Calculated properties

| Crystal | Space group | Theory | Remark | Formation energy [eV atom⁻¹] |
|---|---|---|---|---|
| TaTiZrGe2 | #65 | PET-OMat-S (machine-learned potential) | - | -0.65 |
| Zr2Sn | P63/mmc | r2SCAN+D3(BJ)-ATM | - | -0.57 |
| Pb4Cs4I9Br3 | #6 | PBEsol | - | -1.26 |
| AuAg2K3As2 | #12 | PBEsol+D3(BJ) | doubtful: it includes the strain energy of another functional's geometry | -0.31 |
| ScYCS | #160 | MACE-MPA-0 (machine-learned potential) | - | -1.32 |
| NbSiSb | #129 | MACE-MPA-0 (machine-learned potential) | - | -0.40 |
| IrFeTa6 | #200 | PBEsol | - | -0.28 |
| Rb2SrZn2Se3S | Cm | PBEsol | - | -1.18 |